Calculated properties

Compound; Symmetry; Case; Functional; Remark; Surface energy γ [J/m²]
molybdenum iron boride(201) slab; #127; -; r²SCAN; -; 3.0
LiAgO (lithium silver oxide); #139; (001) slab; r²SCAN; -; 0.5
BaLaMgRuO₆(211) slab; #82; -; r²SCAN; may be polar; 1.4
zinc-blende CdTe; F-43m; (100) surface; r2SCAN+rVV10; -; 0.4
Ba₃RuO₆ (barium ruthenium oxide); #14; (113̄) slab; r²SCAN; -; 0.6
Pb8Te; I4/mmm; (411) surface; r²SCAN; -; 0.2
intermetallic Mn₂RuAl₃(010) slab; #51; -; r²SCAN; -; 1.7
dinickel germanide(213̄0) slab; #194; spin-restricted; r²SCAN; -; 1.6
Li₃FeSi₂O₇(0001) slab; #173; -; r²SCAN; may be polar; 1.2
Nb5Cu4Si4; I4/m; (301) surface; r²SCAN; -; 2.3
LaSnBi; Cmcm; (150) surface; r2SCAN+rVV10; -; 0.9
Hf₂Fe₃Si (hafnium iron silicide); #194; (101̄1) slab; r2SCAN+rVV10; -; 2.9
Co2Si-type distrontium germanide(001) slab; -; -; r²SCAN; -; 0.6
InOF; Fddd; (011) surface; r²SCAN; may be polar; 1.3
Ti2CuSi4; Cmcm; (010) surface; r²SCAN; -; 1.8
trinickel boride(021) slab; #62; spin-restricted; r²SCAN; -; 2.6
intermetallic Mn₃Co(100) slab; #63; -; r²SCAN; -; 2.0
Ti2Al; P63/mmc; (10-13) surface; r²SCAN; -; 2.2
FeCo6; R-3; (11-20) surface; r²SCAN; -; 2.7
intermetallic DyAg₂Al₂(001) slab; #129; -; r²SCAN; -; 1.3
fluoranil(001) slab; #14; -; r2SCAN+rVV10; -; 0.1
CdSbP; I212121; (121) surface; r²SCAN; -; 0.5
HfNi5; F-43m; (100) surface; r²SCAN; -; 2.4
intermetallic ReCoBe(100) slab; #74; -; r²SCAN; -; 3.1
GaSe₂ (gallium selenide); #2; (001) slab; r2SCAN+rVV10; -; 0.3
intermetallic Ti₄MoCo(001) slab; #38; -; r²SCAN; -; 2.1
Sr3ZnNb2O9; P-3m1; (10-10) surface; r²SCAN; -; 1.0
Ca2Pd2Ge; Fdd2; (111) surface; r²SCAN; -; 0.9
intermetallic AgAu(022̄1) slab; #166; -; r²SCAN; -; 1.0
sodium borohydride(210) slab; #62; -; r²SCAN; -; 0.1
Sr2GeN2; Cmce; (010) surface; r2SCAN+rVV10; -; 0.8
CaCu₃Pt₄O₁₂ (calcium copper platinum oxide); #204; (211) slab; r²SCAN; perhaps lowered by a distortion; 1.6